Calculations on the etch step (*Si)2(*SiCl)SnCl + HCl(g) → (*Si)2SnCl2 + *SiHCl (HCl breaking the Sn-Si dimer bond; Sn in place of the reacting Si atom) on (2×1)-reconstructed Si(100) surface with each dimer atom capped by a single Cl (simulation cell of 1.18 nm²) with RPBE//r²SCAN+rVV10 (remark: r2SCAN+rVV10 missed its lab check on barriers) yield an E<sub>act</sub> (adsorbed reactants → TS) of 2.16 eV, an E(TS) − E(separated reactants) of 2.18 eV and a reverse activation energy of 1.16 eV. Calculations on the reaction O-H* + HfCl4 → O-HfCl3* + HCl (first ligand exchange) on hydroxylated α-Al2O3(1-102), with 4.1 terminal OH and 4.1 bridging OH per nm² (A = 1.22 nm² per surface cell) with rev-vdW-DF2//r²SCAN+rVV10 (remark: r2SCAN+rVV10 missed its lab check on barriers) yield a ΔE‡ (from an intermediate) of 1.53 eV, an apparent activation energy (TS relative to the separated reactants) of -1.65 eV, a reverse barrier relative to an intermediate state of 1.55 eV and an effective energy barrier including the desorption step (largest climb from any state to any later state) of 1.60 eV. With rev-vdW-DF2//r²SCAN+rVV10, we obtain for the reaction [CH3O]* + Ru(tmm)(CO)3 → [CH3O]Ru(tmm)(CO)2* + CO (Ru(tmm)(CO)3 = tricarbonyl(trimethylenemethane)ruthenium) at a full inhibitor layer of trimethoxy(propyl)silane (bound by Si(nPr)(OMe)3 → SiC5H13O2* + CH3O*; 1.7 per nm²) on clean TiN (100) facet (A = 1.78 nm² per cell) (remark: not checked against measurements; from a constrained structure, not a true saddle; its electronic state is in doubt; the constraint may raise the top) a surface reaction barrier starting from the adsorbed state of 2.49 eV. With r²SCAN+rVV10, we obtain for the reaction Si2H6(g) → Si2H5* + H* (dissociative adsorption) at the two atoms of one dimer (bare Si and bare Si) on Si<sub>0.75</sub>Ge<sub>0.25</sub> (001) surface, 2×1 reconstruction, no adsorbates (A = 2.41 nm² per surface cell) (remark: this method missed its lab check on barriers; one random arrangement of the alloy) a barrier height referenced to the adsorbed state of 0.20 eV, an apparent activation energy (TS relative to the separated reactants) of -0.42 eV, a reverse activation energy of 2.06 eV and an overall reaction barrier, maximum energy rise from any state to a subsequent state of 0.20 eV. Calculations on the reaction Ge2H6(g) + Cl* → GeH3* + GeH3Cl(g) (exchange with a surface group; the two bonds swap partners) at a surface Ge atom next to Ge on Si(001) surface with a 2×1 surface unit cell and Cl termination (A = 2.36 nm² per surface cell) with RPBE//r²SCAN+rVV10 (remark: not checked against measurements) yield a barrier height referenced to the adsorbed state of 2.91 eV, an apparent activation energy (TS relative to the separated reactants) of 3.06 eV and an activation energy of the reverse reaction starting from the adsorbed products of 2.00 eV. With r²SCAN+rVV10, we obtain for the reaction C6H6 → C6H5* + H* (by C-H scission) on clean W(110) surface (A = 1.13 nm² per cell) (remark: this method missed its lab check on barriers) a surface reaction barrier starting from the adsorbed state of 0.91 eV and an apparent barrier (transition state vs. separated reactants) of -2.02 eV. Calculations on the reaction O-H* + SiH3(NSi2H6) → O-SiH3* + disilazane on amorphous SiO<sub>2</sub> surface with an OH density of 4.1 nm⁻² (A = 1.45 nm² per cell) with ωB97M-V//r²SCAN+rVV10 (remark: r2SCAN+rVV10 missed its lab check on barriers; one patch of a glass that a learned potential made; the slab has a lower form) yield a surface reaction barrier starting from the adsorbed state of 0.72 eV and an apparent barrier (transition state vs. separated reactants) of -0.07 eV. With optB88-vdW//r²SCAN+rVV10, we obtain for the reaction Mo(CO)6 → Mo(CO)5* + CO on a-Si<sub>3</sub>N<sub>4</sub> with 4.3 F/nm² and 4.3 NH/nm² (A = 1.16 nm² per cell) (remark: r2SCAN+rVV10 missed its lab check on barriers; its edge-sharing tetrahedra may be unusually reactive; one patch of a glass that a learned potential made; the slab has a lower form) a surface reaction barrier starting from the adsorbed state of 1.35 eV and an apparent barrier (transition state vs. separated reactants) of 0.62 eV. Calculations on the reaction Cl* + H* → HCl(g) (recombinative desorption) at the two atoms of one dimer (Ge-Cl and Ge-H) on otherwise clean Ge(001)-2×1 (2.56 nm² cell) with rev-vdW-DF2//r²SCAN+rVV10 (remark: r2SCAN+rVV10 missed its lab check on barriers) yield an activation energy of 1.39 eV, an activation energy of the reverse reaction starting from the adsorbed products of 0.04 eV and an effective energy barrier including the desorption step (largest climb from any state to any later state) of 1.59 eV. With ωB97M-V//r²SCAN+rVV10, we obtain for the etch step *HfCl2 + HCl(g) → *HfCl2-Cl + H (on 1 O) (HCl splitting its H-Cl bond) on chlorinated m-HfO<sub>2</sub>(-111), terminal Cl 2.3 nm⁻², bridging Cl 6.9 nm⁻² (at a site where one Hf atom starts bonded to O at 1.98, O at 2.03, O at 2.06, O at 2.17, O at 2.31, Cl at 2.42, Cl at 2.73 Å, 1.31 nm² cell) (remark: not checked against measurements; includes the strain of a crowded layer) an E(TS) − E(adsorbed state) of 2.29 eV, an energy of the transition state relative to the isolated reactants of 2.02 eV, a reverse activation energy of 0.21 eV and an overall activation energy, taken as the largest climb from any state to a later one of 2.29 eV. Calculations on the reaction C3H7ClSi* → C3H7* + ClSi* at a full inhibitor layer of trichloro(propyl)silane (bound by Si(nPr)Cl3 → SiC3H7Cl* + 2 Cl*; 1.3 per nm²) on clean Ru(0001) surface (A = 1.57 nm² per cell) with optB88-vdW//r²SCAN+rVV10 (remark: r2SCAN+rVV10 missed its lab check on layers' densities and losses; a higher saddle may lie on the way; an unconfirmed saddle) yield an activation barrier of 0.77 eV.